amorphous 5:1:3 indium-gallium-zinc oxide, In atom (neighbours O at 2.08, 2.15, 2.18, 2.22, 2.31 and 2.37 Å; nearest metal Zn at 3.01 Å; 2.67 Å from the defect) at interstitial H (charge 0; as H on metal; nearest metals Zn at 1.7 Å, In at 2.7 Å, In at 2.9 Å, Zn at 2.9 Å and In at 3.5 Å) / HSE06 on r2SCAN geometries (remark: a learned potential made the glass; the structure isn't a minimum in HSE06; this form is never the stable one in HSE06) / net s spin on the atom (in its PAW sphere) -0.003 electrons / net p spin on the atom (in its PAW sphere) -0.003 electrons / net d spin on the atom (in its PAW sphere) 0.000 electrons